With hybrid DFT (HSE06), we obtain for a F–O defect pair (Fᵢ–Oᵢ) in c-elemental silicon (N↑ − N↓ equivalent to 0 μB at q = +1 and 1 μB at q = 0) (remark: one charge is never the lowest (negative U); such barriers missed their lab check, and real ones can be far lower) a classical barrier for hole capture at charge state 0 (configuration-coordinate diagram) of 0.41 eV.
Calculations on Pt on Si's site in 3C-SiC (F-43m) (net spin 2 μB at charge 0 and 3 μB at charge -1) with HISS (remark: the spin is unsure; the carrier changes its orbital on the way; from an extrapolated curve; such barriers missed their lab check, and real ones can be far lower) yield a classical barrier for hole capture at charge state -1 (configuration-coordinate diagram) of 2.21 eV.
Calculations on a Sn–W defect pair (Sn_Ga–W_In) in InGaZnO₄ (indium gallium zinc oxide) (P2/m) (cation-ordered structure, In site coordinated by 6 O, average distance 2.19 Å, total magnetic moment 1 μB for q = +3 and 2 μB for q = +2) with hybrid DFT (HSE06) (remark: the same atoms are lower as another defect; the pair isn't bound at some charges; from an extrapolated curve; such barriers missed their lab check, and real ones can be far lower) yield a classical activation energy for electron capture at charge +3, from the CC diagram of 0.02 eV, an Eb (Marcus), electron capture, q = +3 of 0.02 eV, a classical barrier for hole capture at charge state +2 (configuration-coordinate diagram) of 0.65 eV and an Eb (Marcus), hole capture, q = +2 of 0.51 eV.
Calculations on Ti-site Au (Au_Ti) in rutile titanium(IV) oxide (P4₂/mnm) (m = 1 μB (q = 0) and 0 μB (q = -1), metastable geometry for q = 0 and -1) with DD-r²SCAN (remark: one charge is never the lowest (negative U); depends on the cell's size; the host also self-traps holes; a lower state was found; from an extrapolated curve; such barriers missed their lab check, and real ones can be far lower) yield a classical barrier for hole capture at charge state -1 (configuration-coordinate diagram) of 0.24 eV.
With DFT (r2SCAN), we obtain for O-site C (C_O) in polar orthorhombic hafnium dioxide (Pca2₁) (at the O site with 3 Hf neighbors (average distance 2.10 Å), spin moment 1 μB in the +1 charge state and 0 μB in the 0 charge state, with the +1 charge state in a metastable structure) (remark: such barriers missed their lab check, and real ones can be far lower) a classical activation energy for electron capture at charge +1, from the CC diagram of 0.80 eV, an Eb (Marcus), electron capture, q = +1 of 0.57 eV and an Eb (Marcus), hole capture, q = 0 of 0.32 eV.
With HISS, we obtain for Ge on La's site in hexagonal La2O3 (P-3m1) (net spin 1 μB at charge -2 and 0 μB at charge -3) (remark: one charge is never the lowest (negative U); it has rearranged away from the named sites; such barriers missed their lab check, and real ones can be far lower) a classical activation energy for electron capture at charge -2, from the CC diagram of 0.00 eV and an Eb (Marcus), electron capture, q = -2 of 0.00 eV.
With HISS, we obtain for N on O's site in bixbyite In2O3 (Ia-3) (net spin 0 μB at charge +1 and 1 μB at charge 0) (remark: one charge is never the lowest (negative U); a lower electronic state was found; one vibration describes it poorly; the host also self-traps holes; such barriers missed their lab check, and real ones can be far lower) a classical barrier for hole capture at charge state 0 (configuration-coordinate diagram) of 0.14 eV.
Calculations on Ge-site Ga (Ga_Ge) in argutite (germanium oxide) (N↑ − N↓ equivalent to 1 μB at q = 0 and 0 μB at q = -1) with hybrid DFT (HSE06) (remark: such barriers missed their lab check, and real ones can be far lower) yield a classical activation energy for electron capture at charge 0, from the CC diagram of 0.87 eV.